Calculated properties

Within DFT-PBEsol, BaV3O8 (space group C2/m) (+1% biaxial strain in the (001) plane) (remark: doubtful: the average over energy may be far from the value at the Fermi level itself, and can even change the other way) is found to have an average DOS within approximately ±0.4 eV of the Fermi level of 0.306 states/eV per atom.